{"formula": "Ge5Te4Se", "sg": "C2/m", "xc": "r2SCAN+rVV10", "remark": "has imaginary modes; may be too low, without LO-TO splitting", "highest phonon frequency [cm-1]": 186}
{"formula": "TiNF", "sg": "Pmmn", "xc": "r2SCAN+rVV10", "mean on site force constant (Ti) [N/m]": 282, "mean on site force constant (N) [N/m]": 279, "mean on site force constant (F) [N/m]": 113}
{"formula": "SrGaSn", "sg": "P63/mmc", "xc": "HSE06 with spin–orbit coupling", "undoped conductivity over relaxation time (a, 300 K) [×10¹⁸ per Ω m s]": 58, "undoped conductivity over relaxation time (a, 600 K) [×10¹⁸ per Ω m s]": 59, "undoped conductivity over relaxation time (a, 900 K) [×10¹⁸ per Ω m s]": 60, "undoped conductivity over relaxation time (c, 300 K) [×10¹⁸ per Ω m s]": 120, "undoped conductivity over relaxation time (c, 600 K) [×10¹⁸ per Ω m s]": 130, "undoped conductivity over relaxation time (c, 900 K) [×10¹⁸ per Ω m s]": 120}
{"formula": "ScWN3", "sg": "P2_1/m", "xc": "r2SCAN", "isochoric specific heat at 298 K [J/(g K)]": 0.329}